First-principles data

According to r2SCAN+rVV10, C15H12S4 (space group P2_12_12) has a nearest-neighbour C–H distance of 1.08 Å, a shortest C–C bond length of 1.38 Å and a nearest-neighbour C–S distance of 1.65 Å. According to r2SCAN+rVV10, Mg5O4(OH)2 (space group P-3m1) has a nearest-neighbour O–H distance of 0.96 Å and a nearest-neighbour Mg–O distance of 2.03 Å. At the r2SCAN+rVV10 level, C6H14Ge3N2O6 (space group P2_12_12) shows a nearest-neighbour N–H distance of 1.02 Å, a nearest-neighbour H–C distance of 1.09 Å and a nearest-neighbour Ge–O distance of 1.73 Å. At the DFT-r2SCAN level, Zr4Ga5Al (space group P4/m) shows a shortest Ga–Ga bond length of 2.72 Å, a nearest-neighbour Zr–Ga distance of 2.74 Å and a nearest-neighbour Ga–Al distance of 2.86 Å.